{"formula": "Ag2CuIn4", "sg": "C2/m", "case": "(110) surface, 4.1 Å film", "xc": "DFT (PBEsol)", "calculated band gap [eV]": 0.00}
{"formula": "α-quartz GeO2", "sg": "P3121", "case": "Zn substituting for Ge, 1 in 9", "xc": "r2SCAN meta-GGA", "substitutional energy [eV]": 5.56}
{"formula": "SrCa3O12", "sg": "C2", "xc": "r2SCAN meta-GGA", "V/N [Å³ per atom]": 12.7}
{"formula": "SrLaAg10", "sg": "No. 47", "case": "neutral lanthanum self-interstitial (La_i), supercell size: 24 atoms", "xc": "HISS", "DOS near E_F (about ±0.4 eV) [states/eV per atom]": 0.463}
{"formula": "ScSiGeTaO8", "sg": "No. 119", "case": "niobium atom occupying a tantalum lattice site (NbTa), 1-in-4 replacement", "xc": "r2SCAN meta-GGA", "substitutional energy [eV]": 0.67}
{"formula": "SrCa2Al", "sg": "No. 99", "case": "(110) surface plane, d_slab = 8.2 Å", "xc": "r2SCAN+rVV10", "work function [eV]": 2.97}
{"formula": "ordered Ba0.875Ca0.125", "sg": "No. 225", "case": "lanthanum atom occupying a calcium lattice site (LaCa), 1-in-4 replacement", "xc": "HSE06 hybrid DFT", "remark": "doubtful: it includes the strain energy of another functional's geometry", "substitutional energy [eV]": 0.83}
{"formula": "PdRhSe3", "sg": "No. 148", "xc": "r2SCAN+D3(BJ)-ATM", "DOS near E_F (about ±0.4 eV) [states/eV per atom]": 0.519}
{"formula": "In3Au3PdSn2", "sg": "No. 156", "xc": "HSE06 hybrid DFT", "DOS near E_F (about ±0.4 eV) [states/eV per atom]": 0.296}
{"formula": "KGdPdO3", "sg": "No. 12", "xc": "DSH", "calculated largest eigenvalue gap in the neighborhood of the Fermi level [eV]": 3.724, "calculated gap between the highest occupied and lowest unoccupied levels [eV]": 3.724, "highest spin magnetic moment among all atomic sites [Bohr magnetons]": 6.981}
{"formula": "γ-InSe", "sg": "R3m", "case": "Mg substituting for Se (site 2 of 2), 1 in 14", "xc": "HSE06+D3(BJ)", "calculated largest eigenvalue gap in the neighborhood of the Fermi level [eV]": 0.625, "calculated gap between the highest occupied and lowest unoccupied levels [eV]": 0.000, "lab value": "undoped InSe (γ, R3m): band gap 1.25 eV (single crystal, 298 K, PL peak energy, exfoliated multilayer flake about 20 nm thick, photoluminescence)"}
{"formula": "Mg5AgIn4", "sg": "No. 123", "xc": "PET-OMat-S (machine-learned potential)", "elastic stiffness coefficient c44 [GPa]": 12.51, "VRH Poisson's ratio": 0.357, "aggregate compressional wave velocity V_P [km/s]": 3.537, "polycrystalline transverse sound velocity [km/s]": 1.668, "Debye temperature Θ_D from the average sound velocity [K]": 198.0}
{"formula": "W2MoReS8", "sg": "No. 44", "case": "tantalum atom occupying a tungsten lattice site (TaW), 1-in-4 replacement", "xc": "rev-vdW-DF2", "remark": "doubtful: the average over energy may be far from the value at the Fermi level itself, and can even change the other way", "DOS near E_F (about ±0.4 eV) [states/eV per atom]": 0.321}
{"formula": "V14MoIr", "sg": "No. 123", "case": "neutral vacancy on the vanadium sublattice (v_V) (site 3 of 5), supercell size: 32 atoms", "xc": "HSE06 hybrid DFT", "DOS near E_F (about ±0.4 eV) [states/eV per atom]": 0.903}
{"formula": "La3CuAl3Si2", "sg": "P31m", "case": "neutral Cu interstitial, 27-atom cell", "xc": "HSE03", "DOS near E_F (about ±0.4 eV) [states/eV per atom]": 0.331}
{"formula": "Ta2RuAl3", "sg": "No. 194", "case": "(10-10) surface plane, d_slab = 13.3 Å", "xc": "r2SCAN meta-GGA", "work function [eV]": 4.13}
{"formula": "Ti3Mn3SiAs2", "sg": "No. 189", "case": "antimony atom occupying an arsenic lattice site (SbAs), 1-in-6 replacement", "xc": "r2SCAN meta-GGA", "remark": "doubtful", "DOS near E_F (about ±0.4 eV) [states/eV per atom]": 0.645, "spin polarisation near the Fermi level [%]": -17.49, "total spin moment m_s of the cell [Bohr magnetons]": 22.97, "highest spin magnetic moment among all atomic sites [Bohr magnetons]": 3.321}
{"formula": "Na2SnF6", "sg": "P-31m", "case": "neutral Sn-on-Na antisite, 27-atom cell, from the pure elements", "xc": "SevenNet-0 (machine-learned potential)", "ΔE_f [eV]": 2.93}
{"formula": "GeTe", "case": "nanosheet", "xc": "DFT-LDA", "remark": "doubtful", "E_vac − E_CBM [eV]": 3.90}
{"formula": "RhIn2", "sg": "P-62m", "xc": "r2SCAN meta-GGA", "lattice parameter a [Å]": 7.399, "unit-cell parameter c [Å]": 3.634, "density ρ [g/cm³]": 9.617, "mean nearest-neighbor separation [Å]": 2.772, "minimum atomic pair distance r_min [Å]": 2.699}
{"formula": "CoAgAl2", "sg": "No. 164", "case": "(10-10) surface plane, d_slab = 9.8 Å", "xc": "HSE06 hybrid DFT", "remark": "doubtful: it includes the strain energy of another functional's geometry", "surface energy [J m⁻²]": 0.85}
{"formula": "ScTeSe", "sg": "Cmcm", "case": "(010) surface, 7.2 Å film", "xc": "r2SCAN+rVV10", "calculated band gap [eV]": 0.00}
{"formula": "MnBiSe2Br", "sg": "No. 62", "xc": "r2SCAN+rVV10", "remark": "not the ground state; doubtful: it includes the strain energy of another functional's geometry", "ΔE_f [eV per atom]": -0.84}
{"formula": "HfTaCN", "sg": "No. 156", "case": "oxygen atom occupying a carbon lattice site (OC), 1-in-9 replacement", "xc": "r2SCAN meta-GGA", "DOS near E_F (about ±0.4 eV) [states/eV per atom]": 0.248}